First-principles data

| crystal | space group | case | functional | remark | result |
|---|---|---|---|---|---|
| tetragonal HfTa3Cr8 | P-4m2 | - | AM05 | - | density of states N(E) averaged over approximately E_F ± 0.4 eV 0.901 states/eV per atom |
| cubic Ta3S | Pm-3n | - | DFT-r2SCAN | - | density of states N(E) averaged over approximately E_F ± 0.4 eV 0.446 states/eV per atom; largest normal-mode wavenumber at the simulation cell's Brillouin-zone center 262.6 cm-1 |
| orthorhombic Zr3NbTi4Ge4 | Amm2 | - | OFR2 | - | density of states N(E) averaged over approximately E_F ± 0.4 eV 0.863 states/eV per atom |
| CuPb2As3 | Cc | +1.5% biaxial strain in the (010) plane | r²SCAN+SOC | - | density of states N(E) averaged over approximately E_F ± 0.4 eV 0.229 states/eV per atom |
| ZrTiN2 | P-6 | - | optB86b-vdW | - | density of states N(E) averaged over approximately E_F ± 0.4 eV 0.595 states/eV per atom |
| tetragonal Nb10ReNi | I4/mmm | - | DFT-PBEsol | - | density of states N(E) averaged over approximately E_F ± 0.4 eV 0.945 states/eV per atom |
| ZnGeAs2 | C2 | - | DFT-r2SCAN | - | density of states N(E) averaged over approximately E_F ± 0.4 eV 0.062 states/eV per atom |
| trigonal Zr3TiV2C6 | P3m1 | keeping the Ta3TiV2C6 lattice | DFT-r2SCAN | - | density of states N(E) averaged over approximately E_F ± 0.4 eV 0.300 states/eV per atom |
| hexagonal NbFeIr6 | P-6m2 | - | DFT-r2SCAN | not the ground state | density of states N(E) averaged over approximately E_F ± 0.4 eV 0.642 states/eV per atom; degree of spin polarisation around E_F 26.87 %; largest normal-mode wavenumber at the simulation cell's Brillouin-zone center 216.5 cm-1; largest local spin magnetic moment μ_spin 3.280 Bohr magnetons; mixing energy relative to NbIr3 and FeIr3 in the P63/mmc structure 24.18 meV/atom |
| tetragonal Ti8NbVCo2 | I4/mmm | under biaxial strain of +1% in the (001) plane | DFT-HSE06 | - | density of states N(E) averaged over approximately E_F ± 0.4 eV 1.124 states/eV per atom |
| hexagonal TaZrC2 | P-6 | - | DFT-HSE06 | - | density of states N(E) averaged over approximately E_F ± 0.4 eV 0.327 states/eV per atom |
| tetragonal V2Ru3In | P4/mmm | - | SG4 | - | density of states N(E) averaged over approximately E_F ± 0.4 eV 0.983 states/eV per atom |